{"formula": "orthorhombic Ag4CaP2", "sg": "Cmmm, #65", "xc": "vdW-DF-C09", "average DOS within approximately ±0.2 eV of the Fermi level [states/eV per atom]": 0.252}
{"formula": "trigonal As2BiGd3", "sg": "P-3m1, #164", "xc": "HSE06", "average DOS within approximately ±0.2 eV of the Fermi level [states/eV per atom]": 0.136, "near-EF spin polarization [%]": 23.14, "highest spin moment of any atom [μ_B]": 7.070}
{"formula": "Na3AuTe2", "sg": "R-3c", "xc": "PBEsol", "formation energy [eV/atom]": -0.70}
{"formula": "hexagonal GeWZr", "sg": "P-62m, #189", "case": "on the lattice of TiWGe", "xc": "PBEsol", "average DOS within approximately ±0.2 eV of the Fermi level [states/eV per atom]": 0.843}
{"formula": "CdI2-type HfSe2", "xc": "r2SCAN+rVV10", "volume per atom [Å³/atom]": 25.2}
{"formula": "monoclinic CdHgMgTe3", "sg": "Cm, #8", "xc": "PBEsol", "remark": "doubtful", "static εr": 13.1}
{"formula": "anti-K2NiF4-type Br2K4O", "xc": "DD-RSH-CAM", "computed E_gap [eV]": 4.22}
{"formula": "ZrNbSb", "sg": "I4/mmm", "case": "-2% biaxial strain in the (100) plane", "xc": "r2SCAN", "frequency of the lowest Γ-point optical mode (negative values denote imaginary frequencies) [cm^-1]": 84.39}
{"formula": "tetragonal Ag2RuSc3", "sg": "P4/mmm, #123", "case": "-1% uniaxial strain along [001]", "xc": "r2SCAN", "remark": "without LO-TO splitting", "ω_max(Γ) [cm^-1]": 294}
{"formula": "hexagonal C5V3W2", "sg": "P-6m2, #187", "xc": "MACE-MPA-0 (machine-learned potential)", "volume per atom [Å³/atom]": 9.8}
{"formula": "monoclinic Cd2S3SeZn2", "sg": "C2, #5", "xc": "r2SCAN", "computed minimum direct band gap [eV]": 1.786}
{"formula": "orthorhombic Cu2S2SnTe2Zn", "sg": "Fmm2, #42", "case": "at 4 GPa", "xc": "AM05", "volume per atom [Å³/atom]": 22.3}